Calculated properties

AlMoO4 (space group Cmmm); r²SCAN+U (remark: without scattering by spins); a-axis lattice thermal conductivity κ_lat at 300 K (r2SCAN+U, phonon BTE) 23.21 W/m·K; lattice thermal conductivity along the b axis at 300 K (BTE, r2SCAN+U) 18.26 W/m·K; c-axis lattice thermal conductivity at 300 K from the Boltzmann transport equation with r2SCAN+U 23.87 W/m·K; lattice thermal conductivity along the most conductive direction at 300 K (BTE, r2SCAN+U) 23.87 W/m·K; directionally averaged isotopically pure lattice thermal conductivity κ_lat at 300 K from the Boltzmann transport equation with r²SCAN+U 22.45 W/m·K
MnAl₂O₄ (space group P4₁22, No. 91); r²SCAN+U (remark: without scattering by spins); a-axis lattice thermal conductivity κ_lat at 300 K (r2SCAN+U, phonon BTE) 16.76 W/m·K; lattice thermal conductivity along the b axis at 300 K (BTE, r2SCAN+U) 16.76 W/m·K; c-axis lattice thermal conductivity at 300 K from the Boltzmann transport equation with r2SCAN+U 18.36 W/m·K; lattice thermal conductivity along the most conductive direction at 300 K (BTE, r2SCAN+U) 18.36 W/m·K; directionally averaged isotopically pure lattice thermal conductivity κ_lat at 300 K from the Boltzmann transport equation with r²SCAN+U 17.30 W/m·K
LiNiCr(PO4)2 (space group Pmn21); r²SCAN+U (remark: without scattering by spins); a-axis lattice thermal conductivity κ_lat at 300 K (r2SCAN+U, phonon BTE) 10.96 W/m·K; lattice thermal conductivity along the b axis at 300 K (BTE, r2SCAN+U) 7.49 W/m·K; c-axis lattice thermal conductivity at 300 K from the Boltzmann transport equation with r2SCAN+U 10.77 W/m·K; lattice thermal conductivity along the most conductive direction at 300 K (BTE, r2SCAN+U) 10.96 W/m·K; directionally averaged isotopically pure lattice thermal conductivity κ_lat at 300 K from the Boltzmann transport equation with r²SCAN+U 9.83 W/m·K